| crystal | symmetry | system | method | remark | aluminum-27 nuclear quadrupole coupling eQV_zz/h [MHz] | asymmetry of the EFG tensor | atomic spin population (Voronoi partitioning) [electrons] | site-projected net spin of s character (PAW sphere) [electrons] | N_p↑ − N_p↓ in the atom's PAW sphere [electrons] | d-orbital spin population in the atom's PAW sphere [electrons] |
|---|---|---|---|---|---|---|---|---|---|---|
| α-aluminum(III) oxide | R-3c, #167 | interstitial hydrogen complexed with magnesium on the aluminum site, charge +1, spin 1/2, about C1 symmetry, nucleus: Al with 6 O at 1.83 to 1.99 Å, 1.88 Å from the atom with the most spin | HSE06 | this charge is never the stable one | -2.64 | 0.06 | -0.008 | -0.003 | -0.005 | -0.001 |